DFT results

We ran transition-state theory on r²SCAN+rVV10 on the reaction Si-O + CH3OH → Si-OCH3 + H-O of one molecule with one Si-O bond in amorphous Si-O-C network in which 9% of the atoms are C and none are H (model stoichiometry Si₄₂C₁₀O₆₄) (for one 1.67 Å Si–O bond chosen for its low-energy transition state, attacked Si coordinated by 4 O, leaving O by 2 Si, Si–O–Si angle 158°) (remark: not checked against measurements; the glass is a bond-switching model; other bonds change too; may be several orders of magnitude too high; no tunnelling or back reaction) and found that its log10 of the rate per bond in s⁻¹ (in equilibrium with the gas at 1 bar, 25 °C) is 2.8.

When an O atom (bonded to 4 In; to 3 In without the defect; 2.48 Å from the defect) at interstitial H (charge -1; as H on metal; nearest metals In at 1.8 Å, In at 2.0 Å, In at 2.9 Å, In at 3.1 Å and In at 3.1 Å) in non-crystalline In₂O₃ is calculated with DFT (r2SCAN) (remark: not checked against measurements; a learned potential made the glass; usually not the lowest form at this charge; includes a lasting rearrangement of the glass; without the cell's charged background, about 0.2 eV higher per unit of positive charge; with the core hole its sign may differ), the initial-state O 1s binding-energy shift (relative to its element's mean in the defect-free film) is -0.03 eV and the initial-state O 1s binding-energy shift (relative to the same atom without the defect) is 0.03 eV.

When a Si atom (bonded to 2 H and N, and to 2 O of the surface) of intact adsorbed SiH3(NMe2) on hydroxylated (1̄11) face of monoclinic-phase HfO₂ bearing 2.3 terminal and 2.3 bridging OH groups per square nanometer (at a coverage of 0.76/nm²) is calculated with PBEsol ΔSCF on r²SCAN+rVV10 geometries (remark: not checked against measurements), the core-level Si 2p3/2 binding-energy shift (relative to Si bonded to 3 H and N in gaseous SiH3(NMe2)) is -0.59 eV.

When a N–S defect pair (NO–SO) in quartz (SiO₂) [P3₂21] (lowest-energy configuration for each charge state) is calculated with hybrid DFT (HSE06) (remark: not checked against measurements), the lowest principal value of the elastic dipole (positive if it expands the crystal) (charge +1, Fermi level at the valence band top) is -8.8 eV, the middle principal value of the elastic dipole (positive if it expands the crystal) (charge +1, Fermi level at the valence band top) is -1.9 eV and the highest principal value of the elastic dipole (positive if it expands the crystal) (charge +1, Fermi level at the valence band top) is 3.9 eV.

We ran r²SCAN-D4//ωB97X-D3(BJ) on the homogeneous gas-phase protolytic reaction between Ga(C₂H₅)₃ and CH₃CH₂OH producing Ga(CH₃CH₂O)(C₂H₅)₂ and C₂H₆ (remark: the same calculation in ωB97M-V missed its lab check on activation energies) and found that its activation enthalpy at 298 K (from separated reactants, singlet path) is 8.6 kJ/mol.

We ran DFT (r2SCAN) on a Zn-for-Al substitution (ZnAl) in sapphire (Al₂O₃) (total spin moment of 2 μB in the +1 charge state and 1 μB in the 0 charge state) (remark: such values missed their lab check) and found that its relaxation energy (charge +1, from the geometry of charge 0) is 0.57 eV, its Huang Rhys factor (charge +1, from the geometry of charge 0) is 7.2, its effective phonon energy (charge +1, along the +1/0 configuration coordinate) is 51 meV, its relaxation energy (charge 0, from the geometry of charge +1) is 0.61 eV, its Huang Rhys factor (charge 0, from the geometry of charge +1) is 7.4 and its effective phonon energy (charge 0, along the +1/0 configuration coordinate) is 57 meV.

When Co on La's site in hexagonal La2O3 [P-3m1] (charge +1, spin 5/2, about C3v symmetry, nucleus: Co with 4 O at 1.79 to 1.84 Å, part of the defect and with the most spin) is calculated with r²SCAN on HSE06 geometries (remark: transition-metal guests' couplings missed their lab check; the orbital term is left out, and may be large; in a test radical the isotropic part was over 25% off the all-electron value), the isotropic ⁵⁹Co hyperfine coupling a is -111 MHz and the axial ⁵⁹Co hyperfine coupling b (A∥ = a + 2b) is -2.62 MHz.

We ran LAK on r²SCAN geometries on an In atom (bonded to 5 O and 1 H; to 6 O without the defect; 1.97 Å from the defect) at an O vacancy holding one H (charge +1; as H on metal; the missing O was bonded to 1 In and 2 Ga; nearest metals Ga at 1.7 Å, In at 2.1 Å, Ga at 2.3 Å, Ga at 3.2 Å and Ga at 3.4 Å) in amorphous indium-gallium oxide (1:5 In:Ga) (remark: such values missed their lab check, which had only other elements; a learned potential made the glass) and found that its quadrupole coupling C_Q of ¹¹⁵In is 343 MHz.